According to DD-PBE0 on HSE06 geometries, the point defect Na_In in bixbyite indium(III) oxide [Ia-3] (charge -1, spin 1/2, on the In site with 6 O at a mean 2.18 Å, about C1 symmetry, nucleus: In with 6 O at 2.08 to 2.40 Å, 2.4 Å from the atom with the most spin) (remark: this charge is never the stable one; the isotropic part lacks core polarization) has an isotropic ¹¹⁵In hyperfine coupling a of -214 MHz and an axial ¹¹⁵In hyperfine coupling b (A∥ = a + 2b) of 2.96 MHz.